Computed values

3R-copper indium oxide (11-20) surface, film thickness 5.0 Å
functional: PBE
E_surf: 0.9 J/m²

rhombohedral calcium cyanamide (CaCN2) (R-3m), (11-20) slab, film thickness 7.4 Å
functional: LDA
remark: doubtful: it includes the strain energy of another functional's geometry
E_surf: 0.8 J/m²

wurtzite aluminium phosphide (10-10) surface (P6_3mc), film thickness 6.6 Å
functional: LDA
E_surf: 0.9 J/m²

orthorhombic HfPtGe2 (100) surface (Pmn2_1), film thickness 7.6 Å
functional: AM05
remark: doubtful: it includes the strain energy of another functional's geometry
E_surf: 1.6 J/m²

zincblende gallium(III) phosphide (110) surface (F-43m), film thickness 9.6 Å
functional: SCAN
remark: doubtful: it includes the strain energy of another functional's geometry
E_surf: 0.9 J/m²
measured: surface energy 1.5 J/m² (single crystal, (110) face, indentation bend fracture)

rhombohedral CoNiGe2Si2 (11-20) surface (R-3m), film thickness 5.8 Å
functional: PBEsol
E_surf: 1.5 J/m²

InGa3As4 (Cm), (010) surface, 10.2 Å film
functional: PBEsol
E_surf: 0.5 J/m²

hexagonal cadmium telluride (11-20) surface, film thickness 4.7 Å
functional: PBEsol+D3(BJ)
E_surf: 0.4 J/m²